Be2Ga2SeTe4 (C2) was studied in DFT-r2SCAN, where its cell volume per atom equals 26 Å³/atom.
Within DFT-PBE, F6KRb2Rh (Fm-3m) is found to have a density of 3.81 g/cm3, an E_hull (compound itself excluded from the hull) of -30 meV/atom and a crystal binding energy relative to isolated atoms of 3.88 eV/atom. As measured, F6KRb2Rh (Fm-3m) has a density of 4.01 g/cm³ (elpasolite, powder).
H3MnRb (R-3m) was studied in r2SCAN+rVV10, where its formation energy per atom equals -0.2 eV/atom.
Within r2SCAN+rVV10, IO3Rb (R3m) is found to have a density of 4.80 g/cm3 and a crystal binding energy relative to isolated atoms of 3.23 eV/atom. Experimentally, IO3Rb (R3m) has a density of 4.56 g/cm³.